First-principles data

formula	case	functional	remark	⁹³Nb quadrupolar coupling constant (C_Q) [MHz]
m-zirconia	H_i-Nb_Zr complex, charge -1, spin 1/2, about C1 symmetry, nucleus: Nb with 1 H at 1.77 Å and 7 O at 2.08 to 2.34 Å, part of the defect and with the most spin	PBEsol on HSE06 geometries	not checked against measurements	-37.6